{"formula": "rock-salt thallium monobromide(110) surface", "case": "4.6 Å film", "xc": "PW91", "electron affinity [eV]": 2.31}
{"formula": "Bi2Sb2TeSe5", "case": "two-dimensional (2D) nanosheet", "xc": "HSE06@PBE", "electron affinity [eV]": 4.72}